Calculations on an In atom (bonded to 5 O; 3.66 Å from the defect) at an O vacancy holding one H (charge +1; as H on metal; the missing O was bonded to 3 Ga and 1 Zn; nearest metals Ga at 2.1 Å, Zn at 2.2 Å, Ga at 2.4 Å, Ga at 2.5 Å and Ga at 3.1 Å) in low-density a-InGaZnO4 (ρ = 5.53 g/cm³) with LAK on r2SCAN geometries (remark: such values missed their lab check, which had only other elements; a learned potential made the glass; the structure isn't a minimum in HSE06) yield a ¹¹⁵In quadrupolar coupling constant C_Q of 324 MHz. Calculations on an In atom (bonded to 5 O and 1 H; to 6 O without the defect; 2.05 Å from the defect) at an O vacancy holding one H (charge -1; as H on metal; the missing O was bonded to 2 In and 1 Ga; nearest metals Ga at 1.6 Å, In at 1.9 Å, In at 2.3 Å, In at 3.2 Å and Zn at 3.3 Å) in amorphous phase of In-Ga-Zn-O with 1:2:1 cation stoichiometry with LAK on r2SCAN geometries (remark: such values missed their lab check, which had only other elements; a learned potential made the glass; metals trap two of the electrons, and in HSE06 such forms are almost never as stable as charge +1) yield a ¹¹⁵In quadrupolar coupling constant C_Q of -137 MHz. With DFT-r2SCAN, we obtain for an In atom (bonded to 4 O and 2 H; to 6 O without the defect; 2.07 Å from the defect) at an O vacancy holding two H (charge 0; as two H on metals; the missing O was bonded to 2 In and 2 Zn; nearest metals Zn at 2.0 Å, In at 2.1 Å, In at 2.2 Å, Zn at 2.5 Å and Zn at 3.4 Å) in amorphous phase of In-Ga-Zn-O with 2:1:1 cation stoichiometry (remark: such values missed their lab check, which had only other elements; a learned potential made the glass; the sign means little, as η is near 1) a ¹¹⁵In quadrupolar coupling constant C_Q of 293 MHz and a quadrupolar asymmetry of 0.96. With DFT-r2SCAN, we obtain for an In atom (bonded to 6 O; 2.68 Å from the defect) at interstitial H (charge +1; as a hydroxyl; nearest metals In at 2.5 Å, In at 2.7 Å, Zn at 2.8 Å, In at 2.9 Å and In at 3.0 Å) in amorphous phase of In-Ga-Zn-O with 5:1:3 cation stoichiometry (remark: such values missed their lab check, which had only other elements; a learned potential made the glass) a ¹¹⁵In quadrupolar coupling constant C_Q of 145 MHz and a quadrupolar asymmetry of 0.29. Calculations on an In atom (bonded to 6 O; 3.92 Å from the defect) at an O vacancy holding one H (charge +1; as H on metal; the missing O was bonded to 3 In and 1 Ga; nearest metals In at 2.1 Å, Ga at 2.1 Å, In at 2.4 Å, In at 2.6 Å and In at 3.3 Å) in amorphous indium-gallium oxide (2:1 In:Ga) with LAK on r2SCAN geometries (remark: such values missed their lab check, which had only other elements; a learned potential made the glass) yield a ¹¹⁵In quadrupolar coupling constant C_Q of 116 MHz. With LAK on r2SCAN geometries, we obtain for an In atom (bonded to 6 O at 2.04 to 2.40 Å) in amorphous phase of In-Ga-Zn-O with 10:1:1 cation stoichiometry (defect-free quenched configuration #4) (remark: such values missed their lab check, which had only other elements; a learned potential made the glass; the sign means little, as η is near 1) a ¹¹⁵In quadrupolar coupling constant C_Q of -168 MHz. With LAK on r2SCAN geometries, we obtain for an In atom (bonded to 6 O at 2.07 to 2.51 Å) in amorphous In-Ga-Zn oxide (In:Ga:Zn = 2:1:2) (defect-free, quenched sample 2) (remark: such values missed their lab check, which had only other elements; a learned potential made the glass) a ¹¹⁵In quadrupolar coupling constant C_Q of -297 MHz. Calculations on an In atom (with a share of the trapped electrons; neighbours O at 2.15, 2.16, 2.16, 2.33 and 2.37 Å; nearest metal Zn at 2.76 Å; 2.1 Å from the defect) at an O vacancy (charge 0; the missing O was bonded to 2 In and 2 Zn; nearest metals Zn at 1.7 Å, In at 1.8 Å, In at 2.1 Å, Zn at 2.9 Å and Zn at 3.5 Å) in amorphous indium-zinc oxide (1:2 In:Zn) with DFT-r2SCAN (remark: such values missed their lab check, which had only other elements; a learned potential made the glass; it may ionize in a larger cell) yield a ¹¹⁵In quadrupolar coupling constant C_Q of -48 MHz and a quadrupolar asymmetry of 0.27. With HSE06 on r2SCAN geometries, we obtain for an In atom (bonded to 6 O at 2.12 to 2.28 Å) in amorphous In-Zn oxide (In:Zn = 1:1) (defect-free, quenched sample 1) (remark: such values missed their lab check, which had only other elements; a learned potential made the glass) a ¹¹⁵In quadrupolar coupling constant C_Q of -98 MHz. Calculations on an In atom (bonded to 5 O; 3.84 Å from the defect) at an O vacancy (charge +2; the missing O was bonded to 1 In, 1 Ga and 2 Zn; nearest metals In at 2.3 Å, Zn at 2.4 Å, Zn at 2.5 Å, Ga at 3.1 Å and Zn at 3.2 Å) in amorphous phase of In-Ga-Zn-O with 4:1:1 cation stoichiometry with HSE06 on r2SCAN geometries (remark: such values missed their lab check, which had only other elements; a learned potential made the glass; includes a lasting rearrangement of the glass) yield a ¹¹⁵In quadrupolar coupling constant C_Q of 93 MHz. Calculations on an In atom (bonded to 4 O; to 5 O without the defect; 2.85 Å from the defect) at interstitial H (charge -1; as H on metal; nearest metals In at 1.8 Å, Zn at 2.0 Å, In at 2.8 Å, Ga at 2.9 Å and Zn at 3.2 Å) in amorphous phase of In-Ga-Zn-O with 1:3:2 cation stoichiometry with HSE06 on r2SCAN geometries (remark: such values missed their lab check, which had only other elements; a learned potential made the glass; usually not the lowest form at this charge) yield a ¹¹⁵In quadrupolar coupling constant C_Q of 289 MHz. Calculations on an In atom (bonded to 4 O; 3.94 Å from the defect) at interstitial H (charge +1; as a hydroxyl; nearest metals In at 2.5 Å, In at 2.7 Å, In at 2.7 Å, In at 2.9 Å and In at 3.2 Å) in amorphous indium-gallium oxide (3:1 In:Ga) with HSE06 on r2SCAN geometries (remark: such values missed their lab check, which had only other elements; a learned potential made the glass) yield a ¹¹⁵In quadrupolar coupling constant C_Q of -346 MHz. With HSE06 on r2SCAN geometries, we obtain for an In atom (with a share of the trapped electrons; neighbours O at 2.14, 2.17, 2.20 and 2.32 Å; nearest metal In at 3.04 Å; 5.16 Å from the defect) at interstitial H (charge -1; as a hydroxyl; nearest metals In at 2.4 Å, Ga at 2.5 Å, In at 2.5 Å, In at 2.7 Å and Ga at 3.0 Å) in amorphous In-Ga oxide (In:Ga = 1:1) (remark: such values missed their lab check, which had only other elements; a learned potential made the glass; metals trap two of the electrons, and in HSE06 such forms are almost never as stable as charge +1; includes a lasting rearrangement of the glass) a ¹¹⁵In quadrupolar coupling constant C_Q of 355 MHz and a quadrupolar asymmetry of 0.19. With r2SCAN with semicore states, we obtain for an In atom (bonded to 6 O at 2.13 to 2.26 Å) in amorphous In-Ga-Zn oxide (In:Ga:Zn = 3:1:1) (defect-free, quenched sample 3) (remark: such values missed their lab check, which had only other elements; a learned potential made the glass) a ¹¹⁵In quadrupolar coupling constant C_Q of -192 MHz. With LAK on r2SCAN geometries, we obtain for an In atom (bonded to 4 O; to 5 O without the defect; 3.52 Å from the defect) at an O vacancy (charge +2; the missing O was bonded to 2 In and 1 Ga; nearest metals Ga at 2.4 Å, In at 2.6 Å, Ga at 3.2 Å, In at 3.3 Å and Zn at 3.4 Å) in amorphous phase of In-Ga-Zn-O with 3:1:2 cation stoichiometry (remark: such values missed their lab check, which had only other elements; a learned potential made the glass) a ¹¹⁵In quadrupolar coupling constant C_Q of -285 MHz. With HSE06 on r2SCAN geometries, we obtain for an In atom (bonded to 5 O; 2.50 Å from the defect) at an O vacancy holding two H (charge +2; as one H on metal and a hydroxyl; the missing O was bonded to 2 In and 2 Ga; nearest metals Ga at 1.8 Å, Ga at 2.2 Å, In at 2.4 Å, In at 2.5 Å and Zn at 3.5 Å) in amorphous phase of In-Ga-Zn-O with 4:2:3 cation stoichiometry (remark: such values missed their lab check, which had only other elements; a learned potential made the glass) a ¹¹⁵In quadrupolar coupling constant C_Q of -121 MHz. Calculations on an In atom (bonded to 6 O; 2.78 Å from the defect) at interstitial H (charge -1; as a hydroxyl; nearest metals In at 2.7 Å, In at 2.7 Å, In at 2.8 Å, In at 3.0 Å and In at 3.1 Å) in In2O3 in the amorphous phase with DFT-r2SCAN (remark: such values missed their lab check, which had only other elements; a learned potential made the glass; it may ionize in a larger cell; metals trap two of the electrons, and in HSE06 such forms are almost never as stable as charge +1) yield a ¹¹⁵In quadrupolar coupling constant C_Q of -224 MHz and a quadrupolar asymmetry of 0.52. Calculations on an In atom (bonded to 4 O at 2.01 to 2.09 Å) in amorphous indium-zinc oxide (2:1 In:Zn) (defect-free quenched configuration #2) with HSE06 on r2SCAN geometries (remark: such values missed their lab check, which had only other elements; a learned potential made the glass) yield a ¹¹⁵In quadrupolar coupling constant C_Q of -216 MHz. With HSE06 on r2SCAN geometries, we obtain for an In atom (with a share of the trapped electrons; neighbours O at 2.21, 2.24, 2.30, 2.47 and 2.63 Å; nearest metal Zn at 2.73 Å; 3.31 Å from the defect) at interstitial H (charge -1; as a hydroxyl; nearest metals Ga at 2.3 Å, Ga at 2.8 Å, In at 2.9 Å, Zn at 2.9 Å and In at 3.3 Å) in amorphous In-Ga-Zn oxide (In:Ga:Zn = 2:2:1) (remark: such values missed their lab check, which had only other elements; a learned potential made the glass; metals trap two of the electrons, and in HSE06 such forms are almost never as stable as charge +1; includes a lasting rearrangement of the glass) a ¹¹⁵In quadrupolar coupling constant C_Q of -340 MHz and a quadrupolar asymmetry of 0.28. With HSE06 on r2SCAN geometries, we obtain for an In atom (bonded to 6 O; 3.89 Å from the defect) at an O vacancy (charge 0; the missing O was bonded to 1 In and 2 Ga; nearest metals Ga at 1.5 Å, Ga at 1.5 Å, In at 2.3 Å, Ga at 2.7 Å and Ga at 3.5 Å) in amorphous In-Ga-Zn oxide (In:Ga:Zn = 2:3:1) (remark: such values missed their lab check, which had only other elements; a learned potential made the glass) a ¹¹⁵In quadrupolar coupling constant C_Q of 321 MHz. Calculations on an In atom (bonded to 5 O at 2.09 to 2.22 Å) in amorphous indium-zinc oxide (1:5 In:Zn) (defect-free quenched configuration #2) with HSE06 on r2SCAN geometries (remark: such values missed their lab check, which had only other elements; a learned potential made the glass) yield a ¹¹⁵In quadrupolar coupling constant C_Q of 134 MHz. With LAK on r2SCAN geometries, we obtain for an In atom (bonded to 5 O; 3.00 Å from the defect) at an O vacancy (charge +2; the missing O was bonded to 3 In; nearest metals In at 2.3 Å, In at 2.5 Å, In at 3.0 Å, In at 3.2 Å and In at 3.3 Å) in amorphous phase of In-Ga-Zn-O with 5:1:6 cation stoichiometry (remark: such values missed their lab check, which had only other elements; a learned potential made the glass; includes a lasting rearrangement of the glass) a ¹¹⁵In quadrupolar coupling constant C_Q of 194 MHz. Calculations on an In atom (with a share of the trapped electrons; neighbours O at 2.11, 2.12, 2.16, 2.36 and 2.44 Å; nearest metal In at 2.79 Å; 4.25 Å from the defect) at interstitial H (charge -1; as a hydroxyl; nearest metals Zn at 2.4 Å, Zn at 2.5 Å, Zn at 2.6 Å, Zn at 2.6 Å and Zn at 2.7 Å) in amorphous indium-zinc oxide (1:3 In:Zn) with HSE06 on r2SCAN geometries (remark: such values missed their lab check, which had only other elements; a learned potential made the glass; it may ionize in a larger cell; metals trap two of the electrons, and in HSE06 such forms are almost never as stable as charge +1) yield a ¹¹⁵In quadrupolar coupling constant C_Q of -164 MHz and a quadrupolar asymmetry of 0.12. With HSE06 on r2SCAN geometries, we obtain for an In atom (bonded to 5 O; 3.14 Å from the defect) at an O vacancy holding one H (charge +1; as H on metal; the missing O was bonded to 2 In and 2 Zn; nearest metals Zn at 1.8 Å, In at 2.1 Å, In at 2.3 Å, Zn at 2.5 Å and In at 3.1 Å) in amorphous phase of In-Ga-Zn-O with 1:1:2 cation stoichiometry (remark: such values missed their lab check, which had only other elements; a learned potential made the glass) a ¹¹⁵In quadrupolar coupling constant C_Q of -199 MHz.